DFT results

compound	space group	system	functional	remark	result
PdLi2Sb	F-43m	V_Li[0] center (next to 4 Li and 4 Pd), periodic cell with 32 atoms	GGA-PBEsol	-	density of states N(E) averaged over approximately EF ± 0.4 eV 0.334 states/eV per atom
Zn3HgSe2Te2	R3m	-	r²SCAN	-	unit cell dimension a 4.237 Å; lattice parameter c 42.02 Å
Y5CuIn4	P4/mmm	(110) surface, 7.4 Å film	HSE	-	electron work function 3.63 eV
HgLiCsF6	P312	(11-20)-oriented surface, 10.9 Å thick layer	MS-PBEl	doubtful: the cells may differ in a second way, such as a distortion that only some of them made, so their differences needn't come from the stated change	theoretical min. direct gap 0.258 eV
La4Mg3	Cmmm	V_La[0] center (14-fold site), periodic cell with 28 atoms	rMS-RPBEl	-	density of states N(E) averaged over approximately EF ± 0.4 eV 1.298 states/eV per atom
ZnPdBaSb2	P4/nmm	-	vdW-DF2	-	density of states N(E) averaged over approximately EF ± 0.2 eV 0.287 states/eV per atom
CrLiSe2	R-3m	(11-20)-oriented surface, 3.7 Å thick layer	r2SCAN+rVV10	-	electron work function 4.81 eV
CoFe5	P-3m1	(11-20)-oriented surface, 4.0 Å thick layer	PBEsol+SOC	-	net spin moment 2.49 μB per atom